amorphous SiO$_{2}$ on an amorphous InGaZnO$_{4}$ substrate, Ga atom (bonded to 3 O at 1.82 to 1.94 Å and 1 In at 2.59 Å; 1.5 Å from the defect's centre; 2.4 Å into the amorphous InGaZnO4 from the interface) at an O vacancy (charge 0; 1.3 Å into the amorphous InGaZnO4 from the interface) in a stack
functional: HSE06 hybrid DFT
remark: one small model of the interface; includes a wider rearrangement of the stack
net charge on Ga from ground-state IAO population analysis: 0.68 e

gas-phase ion-pair formation e⁻ + Mg(NHMe)2 → Mg(NHMe)⁻ + NHMe⁺ (rearranged) + e⁻
functional: ωB97M-V//ωB97X-D3(BJ)
remark: not checked against measurements
thermodynamic energy threshold E$_{thr}$ at 0 K: 8.05 eV

gas-phase reaction HfCl4 + C6H5OH → Hf(OC6H5)Cl3 + HCl, second reactant: a molecular model of a phenolic hydroxyl; surface modeled: an oxidised carbon mask, or a resist
functional: ωB97M-V//ωB97X-D3(BJ)
remark: not checked against measurements
ΔH‡ (298 K, singlet path, vs. separated reactants): 6.8 kJ mol⁻¹

amorphous InGaZnO$_{4}$ with 6.9 OH groups/nm², Cl atom (bonded to Al, and to Zn of the surface; accepting an H bond from O) of intact adsorbed AlMe2Cl, areal coverage of 0.86 per square nanometer
functional: r2SCAN on r2SCAN+rVV10 geometries
remark: one small patch, and a learned potential made the glass; the surface is metastable, as it has a lower form; a bond of the surface opens
ground-state Bader charge of Cl: -0.76 e
q$_{Bader}$(Cl) with the core hole (hole charge included): -0.02 e
core-hole-induced increase in the adsorbate's Bader electron count (overestimates CT): 0.18

fluorinated monoclinic HfO2(-111), with 18.3 F per nm², one impact of a neutral 15 eV Ar atom, incident along the normal, on a line that passes 1.14 Å from F 1.0 Å above the top and 1.30 Å from Hf 0.5 Å below the top, slab at 0 K
functional: r2SCAN meta-GGA
remark: not checked against measurements; one trajectory, not a mean; too near zero to tell its sign
permanent energy change of the relaxed substrate and any sputtered or scattered species at rest, referenced to the unbombarded substrate and free projectile: -0.02 eV

uncovered (111) face of In$_{2}$O$_{3}$ in its bixbyite form, Si atom (in C3H9Si; bonded to 3 C, and to O of the surface) of reacted SiMe3Cl (split into C3H9Si (on O) and Cl (on In)), areal coverage of 0.56 per square nanometer
functional: r2SCAN+rVV10
remark: other products may be lower
interatomic distance between bonded Si and C atoms: 1.86 Å
Si–O(surf) bond length: 1.70 Å
height relative to the topmost heavy atom of the surface before adsorption: 1.9 Å

W adatom (single) on W(110), top layer W_3Sn in composition
functional: r2SCAN+rVV10
remark: the added element's arrangement is assumed
ΔE for adatom–surface atom exchange: -2.580 eV

beta-Si$_{3}$N$_{4}$, complex of a substitutional C impurity at the Si site and a substitutional O impurity at the N site, ground-state configuration in each charge state
functional: r2SCAN meta-GGA
remark: the supercell may bias an open shell's anisotropy; not checked against measurements
lowest principal elastic dipole moment at charge 0 (positive sign: defect expands the lattice): -18.0 eV
median of the three elastic dipole tensor eigenvalues for the defect with charge 0 (positive when the crystal tends to expand): -12.3 eV
largest principal value of the elastic dipole tensor in charge state 0 (positive for lattice expansion): 3.3 eV

Si(100)-(2×1) with every dimer capped by one NH$_{2}$ and one H, the NH$_{2}$ groups aligned on one side of the row, Mo atom (in Cl2MoO; bonded to O and 2 Cl, and to 2 N of the surface) of reacted MoO2Cl2 (split into Cl2MoO (on N) and O (on Si)), areal coverage of 0.85 per square nanometer
functional: PBEsol ΔSCF on r2SCAN+rVV10 geometries
remark: its lab check passed, but had no case like this; its calibration, in a metal, may not carry over; other products may be lower; less sure, as electrons probably drifted into a level that the hole pulls down; less sure for a transition metal in a compound
molybdenum 3d5/2 ionisation energy referred to the adsorbate-free surface's vacuum level after calibration against a single measured line: 233.58 eV

amorphous In-Ga-Zn-O (In:Ga:Zn = 5:1:3), Zn atom (bonded to 4 O; 3.99 Å from the defect) at an O vacancy holding one H (charge +1; as H on metal; the missing O was bonded to 3 In and 1 Zn; nearest metals In at 2.0 Å, In at 2.4 Å, In at 2.5 Å, Zn at 2.9 Å and In at 3.4 Å)
functional: HSE06 on r2SCAN geometries
remark: such values missed their lab check; a learned potential made the glass; the structure isn't a minimum in HSE06; the sign means little, as η is near 1
electric quadrupole interaction constant C_Q(⁶⁷Zn): 21.8 MHz

amorphous TiO$_{2}$ with 4.1 OH/nm², reaction [C4H9S]* + MoO2Cl2 → Cl* + [C4H9S]MoO2Cl at a full inhibitor layer of butanethiol (bound by BuSH + OH* → C4H9S* + H2O; 2.7 per nm²), less one molecule per cell,, in-plane cell area 1.46 nm², pressure of the gas 10 Pa
functional: transition-state theory on rev-vdW-DF2//r2SCAN+rVV10
remark: not checked against measurements; no saddle was found; one patch of a glass that a learned potential made; the adsorbed product is only the whole precursor, with a bridging ligand; the products lie above the transition state; with estimated vibrations
log10 of the net rate per site in s⁻¹ at 250 °C, ignoring competing reactions: 4.2
log10 of the net rate per site in s⁻¹ at 400 °C, ignoring competing reactions: 4.2
log10 of the net rate per site in s⁻¹ at 550 °C, ignoring competing reactions: 4.1

2H-MoTe$_{2}$, F interstitial defect, μ$_{i}$ = μ$_{i}$(pure element) for every species
functional: r2SCAN+rVV10 with HSE06 band edges
remark: a lower state may be missing; not checked against measurements
ΔH$_{f}$ (E$_{F}$ = E$_{VBM}$ + E$_{g}$/2): -1.87 eV
ground-state defect charge for E$_{F}$ − E$_{V}$ = E$_{g}$/2: -1 e

m-ZrO$_{2}$, complex of a substitutional F impurity at the O site and a F interstitial defect, ground-state configuration in each charge state
functional: r2SCAN meta-GGA
remark: the supercell may bias an open shell's anisotropy; not checked against measurements
gradient of formation energy against tensile biaxial strain, (001) plane, charge +1, p-type limit (E$_{F}$ at VBM): 56 meV/%
formation energy strain slope, uniaxial tension ∥ [100], q = +1, E$_{F}$ − E$_{VBM}$ = 0: 21 meV/%

zircon-type HfSiO$_{4}$, Hf vacancy, charge +1, spin 1/2, about C1 symmetry, nucleus: Hf with 8 O at 2.09 to 2.28 Å, 4.56 Å from the atom with the most spin
functional: DD-PBE0 on HSE06 geometries
remark: the state is in doubt; the isotropic part lacks core polarization
isotropic hyperfine coupling constant of ¹⁷⁷Hf: -1.12 MHz
¹⁷⁷Hf dipolar HFC A$_{dip}$ (A∥ = A$_{iso}$ + 2A_dip): 0.05 MHz

H interstitial in an amorphous Ga-Zn mixed oxide (Ga:Zn = 2:1 by moles of metal), 3 sites averaged, 2 Zn around the site
functional: HSE06 hybrid DFT
remark: a learned potential made the glass; not checked against measurements
easiest single-hop barrier for conversion of metal-bound hydrogen to hydroxyl, charge state -1: 1.75 eV

CCCCC_ads → CCC_ads + C2_ads step on the Ru/Si-terminated surface of CsCl-type RuSi(110)
functional: RPBE//rev-vdW-DF2
remark: not checked against measurements
energy of reaction with all species adsorbed separately: 0.50 eV